Simulation summary

HSE06 hybrid DFT run on W3TeS5 in Pnma finished: calculated band gap Eg = 1.77 eV
r2SCAN meta-GGA run on GdPaSn2V8O28 in P-1 (remark: the magnetic order is undecided) finished: magnetic moment = 0.17 μB/atom
r2SCAN meta-GGA run on NaGaSe2 in I-42d finished: volume per atom = 26.4 Å3/atom
r2SCAN+rVV10 run on K3TaSe4 in Ama2 finished: magnetic moment = 0.00 μB/atom
the study of adsorption in HSE06+D4 (starting from r2SCAN's structures) run on Li2CuAlP2 in P-4m2, (112) surface plane, slab: large finished: HSE06-D4 adsorption energy of CO = -0.58 eV
r2SCAN meta-GGA run on Cs2HfO3 in Cmcm, (110) surface plane finished: surface energy per unit area = 0.33 J/m^2
r2SCAN meta-GGA run on BaBe2(PO4)2 in P-3 finished: magnetic moment = 0.00 μB/atom
r2SCAN+rVV10 run on CuMg3AlTe5 in C222, (011) surface finished: surface energy per unit area = 0.48 J/m^2